Calculated properties

overall reaction MoCl5(g) + (5/4) Si2H6(g) → Mo(s) + (5/2) SiCl2(g) + (15/4) H2(g) / ωB97M(2) with measured sublimation enthalpies (remark: the same calculation in ωB97M-V missed its lab check) / reaction enthalpy ΔH at T = 298 K -0.99 eV
reaction Ru(C6H6)(tmm)(g) + 8 N2O(g) → Ru(s) + C6H6(g) + 4 CO2(g) + 3 H2(g) + 8 N2(g), tmm: trimethylenemethane / CCSD(T) with measured sublimation enthalpies / reaction enthalpy ΔH at T = 298 K -25.43 eV
reaction Rh(CH2CHCH2)(CO)2(g) + 3/2 N2H4(g) → Rh(s) + 3 HCN(g) + 2 CO(g) + 4 H2(g) / ωB97M-V with measured sublimation enthalpies (remark: this method missed its lab check) / reaction enthalpy ΔH at T = 298 K 2.41 eV